Calculated properties

clean (111) surface of copper, surface Cu atom (bonded to 9 Cu, and to Ti of the adsorbate; level with the adsorbate-free surface's top heavy atom; Cu-Cu 2.48 to 2.56 Å, Cu-adsorbate Ti 3.09 Å; one of 2 alike) beside the adsorbed product of the step Ti(NMe2)3* → Ti(NMe2)2* + NMe2* (earlier: Ti(NMe2)4 dissociates at its bond to NMe2), surface concentration Γ = 1.14 nm⁻²
functional: r2SCAN ΔSCF on r2SCAN+rVV10 geometries
remark: its lab check passed, but had no case like this; the product may have lower forms
core-level Cu 2p3/2 binding energy (from the Fermi level, calibrated to one measured line): 932.54 eV
core-level Cu 2p3/2 binding-energy shift (relative to the substrate's own line): -0.26 eV
initial-state part of the Cu 2p3/2 shift (relative to the substrate's own line): -0.34 eV
final-state (screening) part of the Cu 2p3/2 shift (relative to the substrate's own line): 0.08 eV

OH-terminated amorphous HfO$_{2}$ (6.7 OH nm⁻²), band of the O-H stretch of weakly hydrogen-bonded OH bonded to two Hf (the lower in wavenumber of 2 such; one mode per cell) at the reacting site before the step O-HfCl3* + H2O → O-HfCl2(OH)* + HCl (earlier: HfCl4 binds at O-H and loses Cl as HCl), A$_{cell}$ = 1.2 nm²
functional: r2SCAN+rVV10
remark: such values missed their lab check in r2SCAN+rVV10; one small patch, and a learned potential made the glass
harmonic wavenumber: 3674 cm-1
harmonic wavenumber with D in place of H: 2676 cm-1

4H-silicon carbide, C$_{Si}$–Ti$_{Si}$ pair, most stable configuration of each charge state
functional: r²SCAN
remark: not checked against measurements
transition level above valence band (0/-1): 2.49 eV
pressure coefficient of the transition level's height above the valence band (0/-1): 10 meV/GPa
pressure coefficient of the transition level's depth below the conduction band (0/-1): -7 meV/GPa

interstitial Ti atom close to the interface between SiO$_{2}$ and Si(001) (model no. 2), 1.0 Å into the Si from interface 1, bonded to 3 O + 1 Si at charge +2, bonded to 3 O + 1 Si at charge -1
functional: HSE06
remark: one site in one model; a metastable level
transition level above valence band of Si (+1/0): 0.94 eV
transition level below conduction band of Si (+1/0): 0.19 eV
transition level above valence band of amorphous SiO2 (+1/0): 4.70 eV
transition level below conduction band of amorphous SiO2 (+1/0): 2.77 eV
transition level above valence band of Si (0/-1): 0.74 eV
transition level below conduction band of Si (0/-1): 0.39 eV

amorphous ternary oxide containing indium and zinc in a mole ratio of 1 to 1, O atom (bonded to 2 In and 1 Zn; to 3 In and 1 Zn without the defect; 3.34 Å from the defect) at interstitial H (charge -1; as a hydroxyl; nearest metals Zn at 2.3 Å, Zn at 2.5 Å, In at 2.8 Å, Zn at 3.3 Å and In at 3.3 Å)
functional: r²SCAN
remark: not checked against measurements; a learned potential made the glass; it may ionize in a larger cell; metals trap two of the electrons, and in HSE06 such forms are almost never as stable as charge +1; without the cell's charged background, about 0.2 eV higher per unit of positive charge; with the core hole its sign may differ
initial-state O 1s binding-energy shift (relative to its element's mean in the defect-free film): -0.13 eV
initial-state O 1s binding-energy shift (relative to the same atom without the defect): -0.59 eV

outward S diffusion at the RhSi(011) surface (MnP structure, Si termination), axes b < a < c, 1.3 S atoms/nm², from its most stable site 2.15 to 4.3 Å deep to that up to 2.15 Å deep
functional: rev-vdW-DF2
remark: not checked against measurements; a whole plane shifted sideways, so it may depend on the slab's size; a lower route may have been missed; the saddle leads to a state with a displaced host atom
overall barrier (without zero-point energy): 1.78 eV

hydroxylated α-Al2O3(0001), with 15.3 bridging OH per nm², surface O atom (bonded to 2 Al, and to Si of the adsorbate; level with the adsorbate-free surface's top heavy atom; one of 2 alike) beside the adsorbed product of the step O-H* + O-SiH(NMe2)2* → (O)2SiH(NMe2)* + HNMe2 (earlier: SiH(NMe2)3 binds at O-H and loses NMe2 as HNMe2), coverage 0.73 per nm²
functional: PBEsol ΔSCF on r2SCAN+rVV10 geometries
remark: its lab check passed, but had no case like this; the product may have lower forms
core-level O 1s binding energy (from the vacuum level of the adsorbate-free surface, calibrated to one measured line): 535.10 eV
core-level O 1s binding-energy shift (relative to the substrate's own line): 0.76 eV

GaF3(01-12) at its fivefold site, ligand transfer F* + HI → I* + HF, which hands I to a top Ga atom (originally bonded to 5 F), 2.01 nm² cell
functional: RPBE//r2SCAN+rVV10
remark: r2SCAN+rVV10 missed its lab check on barriers; a barrierless path may exist; a lower path may exist; the product has a lower form; the saddle may be that of another motion
overall barrier (largest rise from any state to a later one, desorption included): 0.89 eV

AlN(0001) with 75% F coverage relative to the top-layer Al sites, surface Al atom (bonded to F and 3 N; 1.7 Å below the adsorbate-free surface's top heavy atom; one of 3 alike) beside intact adsorbed aniline, surface concentration Γ = 1.00 nm⁻²
functional: r2SCAN ΔSCF on r2SCAN+rVV10 geometries
remark: its lab check passed, but had no case like this; the slab has an unscreened polarization field; the slab's own field lowers the top's lines by roughly 0.55 eV against the substrate's; its calibration, in a metal, may not carry over; a bond of the surface opens
core-level Al 2p3/2 binding energy (from the vacuum level of the adsorbate-free surface, calibrated to one measured line): 79.71 eV

indium gallium zinc oxide (ZnInGaO$_{4}$) in R3m, no. 160, Co$_{In}$, ordered model, q = +1, S = 1/2, without phonon-carrier scattering, n$_{def}$ = 1×10²⁰ cm⁻³
functional: HSE06 (partly with r2SCAN force constants) + T-matrix and Boltzmann transport
remark: the same calculation in r2SCAN missed its lab check on dopants that give free carriers; the defect's scattering is probably a little low; leaves out scattering by the defect's spin or reorientation; the change in the bonds probably reaches beyond the atoms calculated; the real, disordered material conducts heat much less well
lattice thermal conductivity at 300 K (perpendicular to c): 24.6 W/(m K)
lattice thermal conductivity at 300 K (along c): 16.4 W/(m K)

low-cristobalite SiO$_{2}$(101) carrying 4.9 single silanol (≡Si–OH) sites per nm², etch step (*O)Si(CH3)3 + HF(g) + H2O(g) → *OH + H2O(g) + SiF(CH3)3(g) (HF breaking the last Si-O back bond, with H2O as the proton's relay), 1.63 nm² slab model
functional: rev-vdW-DF2//r2SCAN+rVV10
remark: r2SCAN+rVV10 missed its lab check on barriers
activation barrier (from the adsorbed state): 1.53 eV
transition-state energy (relative to the separated reactants): 0.15 eV
reverse barrier (from the adsorbed products): 1.36 eV

aqueous cleavage of the Si-O bond of Si(OH)3-OC2H5 (a cluster model of deposited SiO2) by HF with H3O⁺, associative reaction path, 1 M etchant as a preformed complex, 3 added explicit waters
functional: ωB97M-V/SMD//B3LYP-D4
remark: this method missed its lab check
Gibbs energy barrier at 25 °C (largest rise from the reactants or any minimum reached first): 59.7 kJ/mol
log10 of the Eyring rate per bond in s⁻¹ (25 °C, 1 mol/L of preassociated etchant): 2.3